| crystal | space group | case | functional | remark | result |
|---|---|---|---|---|---|
| cristobalite-like germanium(IV) selenide | I-42d | Zr replacing Ge (Zr_Ge) | r2SCAN+rVV10 with HSE06 band edges | a further charge may be stable | highest stable charge state 0.00 e; q_min (lowest stable charge state) -2 e |
| gas-phase dissociative electron attachment e⁻ + Y(OMe)3 → Y(OMe)2⁻ + OCH3 | - | - | r2SCAN-D4//ωB97X-D3(BJ) | not checked against measurements | 0 K thermochemical threshold energy 3.87 eV |
| (010) YF3 surface | - | reaction Y(CH3)2* + F* → Y vacancy + YF(CH3)2(g) at a top Y atom (originally bonded to 8 F), 1.66 nm^2 surface supercell | HSE06-D3(BJ)//r2SCAN+rVV10 | not checked against measurements | energy required for desorption of the etch product 5.58 eV |
| Si(100)-(2×1) with two H per dimer, one on each dimer atom | - | reaction MoO2Cl2 → MoOCl2* + O*, simulation cell cross-section 1.18 nm² | r2SCAN+rVV10 | this method missed its lab check on barriers; a spin crossing wasn't calculated; a structure isn't fully relaxed; the path was followed in a higher electronic state | ETS − E(separated reactants) 0.69 eV |
| *CH3CHCHC(CH3)O → *CH3CCHC(CH3)O + *H on the Co/Si-terminated CoSi(100) facet | - | - | rev-vdW-DF2 | this method missed its lab check | activation energy from the adsorbed reactant 1.00 eV; saddle-point energy with respect to the gaseous reactant -1.20 eV |
| Y-doped tetragonal (P42/nmc) Hf0.5Zr0.5O2 with Y on 12.5% of cation sites and compensating vacancies on 3.12% of O sites | - | in-plane lattice fixed to the polar phase's (111) plane at +2% biaxial strain, most stable orientation of this phase, one Hf14Zr14Y4O62 special quasirandom structure | HSE06 on r2SCAN+rVV10 geometries | not checked against measurements; the tetragonal cell is distorted, and is tetragonal only on average | calculated Eg (counting any defect levels) 5.42 eV |
| aqueous cleavage of the As-O bond of As(OH)2-OAs(OH)2 (a cluster model of the native oxide of a III-V compound of As) by F⁻ | - | explicit solvation by 3 further H2O, 1 mol dm⁻³ etchant, by an associative mechanism | ωB97M-V/C-PCM//B3LYP-D4 | this method missed its lab check; the change with temperature is unreliable | log10 of the Eyring rate constant per bond (s⁻¹) at 80 °C and 1 M etchant 3.6 |
| NaCl-type lanthanum monotelluride | - | r2SCAN-relaxed structure | LAK + Boltzmann transport with a constant relaxation time | the same calculation in r2SCAN missed its lab check on Hall coefficients for a constant mean free path; without dispersion, so weakly bound layers or chains may lie too far apart | ordinary Hall coefficient for ωcτ ≪ 1 at 295 K (RH < 0 for electrons) -3.68 ×10⁻¹⁰ m³/C |